DFT results

gaseous Sb(tBu)Cl2⁺ (doublet, cation of: (tert-butyl)dichloroantimony) was studied in ωB97X-D3(BJ), where its r(Sb-C) (center to ligand) equals 2.453 Å, its r(Sb-Cl) (center to ligand) equals 2.276 Å, its smallest C–Sb–Cl valence angle equals 99 degrees, its maximum C–Sb–Cl valence angle equals 100 degrees and its Cl-Sb-Cl bond angle equals 99 degrees.